Computed values

KTaS3 in Cmcm | r2SCAN+rVV10 | magnetic moment: 0.00 μB per atom
RbCr2SbSe2 in P-6m2 | r²SCAN | magnetisation μ0M in r2SCAN: 0.00 T
BaK2As2 in P4_2/mnm | HSE | computed least direct gap: 0.77 eV
SnZn2Se4 in P-42m | HSE | volume: 25.9 Å³ per atom
ReCaO3 in P-1 | r²SCAN | computed band gap: 1.50 eV
NaCuV2O6 in R-3 | r²SCAN | magnetic moment: 0.00 μB per atom
YCu2Br6 in C2/m | r2SCAN+rVV10 | density: 4.74 g/cm³ | energy above competing phases: 44 meV/atom | cohesive energy: 3.52 eV/atom | states at Fermi level: 0.44 per eV per atom
perovskite-type RbNbO3 in Amm2 | r2SCAN+U | formation energy: -2.79 eV per atom